DFT results

At the PBEsol level, rhombohedral Bi$_3$Pt$_4$SbAs$_4$ (R3) shows a computed E$_{gap}$ of 0.00 eV.
At the HISS level, a 2D form of monoclinic Al$_2$GaTe$_3$ (C2/m) (1 layer thick) shows an E$_{vac}$ − E$_{VBM}$ of 5.64 eV.
According to HSE06, the (100) facet of orthorhombic CuTi$_5$ (Cmmm) (thickness t = 6.0 Å) (remark: doubtful: it includes the strain energy of another functional's geometry) has a specific surface energy of 1.88 J m⁻².
According to r2SCAN, trigonal Zn$_3$PtRhIrY$_3$ (P3) has a cell parameter a of 7.180 Å and a c-axis length of 3.844 Å.
According to PET-MAD-S 1.6 (machine-learned potential), the (11$\bar{2}$0) facet of rhombohedral SnPbPo$_2$ (R$\bar{3}$m) (thickness t = 9.2 Å) has a specific surface energy of 0.19 J m⁻².
At the r2SCAN level, the (10$\bar{1}$0) facet of trigonal Cd$_2$Pb$_4$Se$_5$Te (P$\bar{3}$m1) (thickness t = 3.7 Å) shows a specific surface energy of 0.39 J m⁻².
According to PBEsol, hexagonal Al$_3$Cu$_2$RhSc$_3$ (P$\bar{6}$2m) has a V/N of 16.5 Å³/atom.
According to r2SCAN, a neutral H interstitial defect in monoclinic In$_8$Mg$_4$Ba (C2/m) (26-atom supercell, elemental reference states) has an E$_f$ of 0.27 eV.
At the PBEsol level, the (110) facet of tetragonal MoNb$_8$ (I4/mmm) (thickness t = 13.8 Å) shows a specific surface energy of 2.36 J m⁻².
According to HSE06, a neutral Pt antisite on the S site in a sheet of PtS$_2$ (supercell size: 36 atoms) has a geometric thickness (center to center of the outermost atoms) of 2.744 Å, a mean outward NN displacement Δr around the defect of 0.012 Å and a displacement d$_{max}$ of the most displaced host atom of 0.028 Å.
At the mBEEF level, cubic WScF$_6$ (Fm$\bar{3}$m) shows a D(E) averaged from about 0.4 eV below to about 0.4 eV above E$_F$ of 0.949 states/eV per atom.
According to PBEsol+DMFT, a neutral Al antisite on the Ti site in hexagonal Al$_3$Ti (P6$_3$/mmc) (supercell size: 48 atoms) has a largest long-lived d-shell local moment in the paramagnetic state of 0.164 Bohr magnetons and a maximum short-time (τ = 0) d-shell moment of 1.690 Bohr magnetons.
At the r2SCAN level, a neutral O-site vacancy (next to 1 H) in triclinic H$_2$CuFe$_2$As$_2$O$_{10}$ (P$\bar{1}$) (supercell size: 34 atoms) (remark: not the ground state) shows a mean outward NN displacement Δr around the defect of -1.087 Å and a displacement d$_{max}$ of the most displaced host atom of 1.137 Å.
At the HSE06 level, BaIn4Sb2 (C2/m) shows a D(E) averaged from about 0.2 eV below to about 0.2 eV above E$_F$ of 0.242 states/eV per atom.
At the PBEsol level, a neutral Sb vacancy (next to 1 Al, 1 Ga and 2 In) in InGaAlSb3 (Cm) (36-atom cell) shows a computed E$_{LUMO}$ − E$_{HOMO}$ of 0.000 eV.
According to r2SCAN, InAl2Sb3 (C2) has a V/N of 31.3 Å³/atom.
At the LDA level, rhombohedral Ca$_6$SiGeN$_6$ (R3) shows a V/N of 15.0 Å³/atom.
At the SevenNet-l3i5 (machine-learned potential) level, hexagonal Sn$_3$NiAg$_2$La$_3$ (P$\bar{6}$2m) shows a ΔE$_f$ of -0.59 eV atom⁻¹.
At the HSE06 level, a neutral In antisite on the Ga site (site 2 of 2) in monoclinic GaInScN$_3$ (C2) (36-atom supercell, elemental reference states) (remark: doubtful: it includes the strain energy of another functional's geometry) shows an E$_f$ of 0.67 eV.
At the SevenNet-0 (machine-learned potential) level, orthorhombic MgSr$_2$Sb$_2$ (Cmc2$_1$) (remark: without LO-TO splitting) shows an ω$_{max}$(Γ) of 216 cm-1.
According to r2SCAN, the (110) facet of orthorhombic Cu$_5$Ag (Amm2) (thickness t = 4.4 Å) has a mean nearest-neighbour distance of 2.432 Å, a slab thickness between the outermost nuclei of 3.203 Å and a minimum distance between any two atoms of 2.391 Å.
According to SOGGA, triclinic Co$_2$Fe$_2$Mo (P$\bar{1}$) has a D(E) averaged from about 0.4 eV below to about 0.4 eV above E$_F$ of 1.150 states/eV per atom, a spin polarization P close to the Fermi level of -42.59 % and a maximum spin magnetic moment on a single atom of 2.398 Bohr magnetons.
At the HSE06 level, monoclinic CuLa$_3$O$_6$ (P2/m) shows a ΔE$_f$ of -2.79 eV atom⁻¹.
At the r2SCAN+SOC level, orthorhombic MoW$_2$HfSi$_8$ (Fmmm) shows a D(E) averaged from about 0.4 eV below to about 0.4 eV above E$_F$ of 0.269 states/eV per atom.